Formula	Case	Theory	Remark	Change in ionization potential relative to the bare film (from the bulk VBM, averaged over both surfaces) [eV]
isolated slab with 4 metal-atom layers built from bulk ferroelectric Pca21 HfO2 in the (101) orientation	P ∥ c, 3 H2O(ads) per face and 1 H⁺ transferred (+ face → − face) per 36 Å² cell	one-shot HSE06 on r2SCAN+rVV10 orbitals and geometries	not checked against measurements; sensitive to the arrangement of H	-0.27
isolated slab with 3 metal-atom layers built from bulk ferroelectric Pca21 ZrO2 in the (111) orientation	c-axis polarization, substitution of 2 F for one O on both sides of the slab (4 per side, cell area 46 Å²)	one-shot HSE06 on r2SCAN+rVV10 orbitals and geometries	not checked against measurements; it may have no barrier to the lower form; only metastable	2.23
isolated slab with 8 metal-atom layers built from bulk ferroelectric Pca21 Hf0.5Zr0.5O2 in the (110) orientation	spontaneous polarization along c, Hf/Zr/Hf/Zr plane sequence, top and bottom surfaces each with 2 H2O added per 37 Å²	one-shot HSE06 on r2SCAN+rVV10 orbitals and geometries	not checked against measurements; sensitive to the arrangement of H	0.59